{"formula": "NbTa2MoB4", "sg": "Amm2, no. 38", "xc": "DFT (PBEsol)", "density of states within about 0.2 eV of the Fermi level [states/eV per atom]": 0.309, "shear modulus (Hill average) [GPa]": 217.8, "Young's modulus (Hill average) [GPa]": 526.9, "Poisson's ratio (Hill average)": 0.209, "longitudinal speed of sound in a polycrystal [km/s]": 7.232, "transverse speed of sound in a polycrystal [km/s]": 4.385}